First-principles data

| crystal | space group | case | functional | remark | result |
|---|---|---|---|---|---|
| distorted, bare (100) slab of cubic TaN | - | O atom (bonded to C; one of 2 alike) of intact adsorbed Mo(CO)6, 0.65 nm⁻² coverage | r²SCAN on r²SCAN+rVV10 geometries | the thin slab distorts; the surface is metastable, as it has a lower form; a charge-transfer final state, so the main line may lie higher | Bader charge of O with the core hole (hole charge included) -0.73 e; adsorbate Bader electron gain in the core-hole state (overstates charge transfer) 0.87 |
| alpha-quartz SiO2 | P3221 | N on O's site next to interstitial H, charge 0, atom: O with 2 Si at 1.62 Å, 2.3 Å from the defect | r2SCAN | - | ground-state q_Bader(O) -1.62 e; defect-induced change in the Bader charge on oxygen 0.00 e |